First-principles data

With r²SCAN, we obtain for Fe5Si (space group C2/m, No. 12) an elastic constant (C46) of -29.2 GPa.
With r²SCAN, we obtain for Zr2TiAl3 (space group P63/mmc) an elastic constant (C13) of 74.3 GPa and an elastic constant (C33) of 200 GPa.
Calculations on ScTiCr4 (space group I-4m2) with r²SCAN yield an elastic constant (C12) of 32.6 GPa and an elastic constant (C13) of 11.6 GPa.
Calculations on MnCo2ZnC (space group P4/mmm, No. 123) with r²SCAN yield an elastic constant (C66) of 57.5 GPa.
With r²SCAN, we obtain for Sc8Ru2Al (space group Imm2) an elastic constant (C44) of 8.8 GPa.
With r²SCAN, we obtain for TiTa3Nb (space group C2/m, No. 12) an elastic constant (C15) of 1.3 GPa and an elastic constant (C25) of -4.7 GPa.
With r²SCAN, we obtain for Sr6MgIn5 (space group Immm, No. 71) an elastic constant (C13) of -0.9 GPa.
Calculations on Sr2Pd4GaSn3 (space group P-4m2) with r²SCAN yield an elastic constant (C44) of 13.0 GPa.
With r2SCAN+U, we obtain for Mn2FeO4 (space group C2/c) an elastic constant (C44) of 68.2 GPa, an elastic constant (C55) of 71.4 GPa, an elastic constant (C66) of 88.5 GPa, an elastic constant (C15) of -0.5 GPa, an elastic constant (C25) of 7.0 GPa and an elastic constant (C35) of -2.5 GPa.
With r²SCAN, we obtain for Hf4ZnAlC2 (space group P-6m2, No. 187) an elastic constant (C44) of 72.9 GPa.
With r2SCAN+U+rVV10, we obtain for ZnMn3O10 (space group P1, No. 1) an elastic constant (C13) of 5.0 GPa.
With r²SCAN, we obtain for Fe3Co (space group Cmmm) an elastic constant (C66) of 90.3 GPa.
Calculations on Zr2Fe7 (space group C2/m, No. 12) with r²SCAN yield an elastic constant (C35) of -7.4 GPa.
With r2SCAN+U, we obtain for Fe3(AsO4)2(O2)4 (space group P-1, No. 2) an elastic constant (C44) of 30.0 GPa, an elastic constant (C55) of 36.7 GPa, an elastic constant (C66) of 26.7 GPa, an elastic constant (C14) of 4.7 GPa, an elastic constant (C15) of 19.2 GPa and an elastic constant (C16) of 8.3 GPa.
Calculations on Ti2AuGa (space group P4/mmm, No. 123) with r²SCAN yield an elastic constant (C12) of 71.9 GPa.
Calculations on CrIrGa2 (space group Fm-3m, No. 225) with r²SCAN (remark: elastically unstable) yield an elastic constant (C11) of 125 GPa.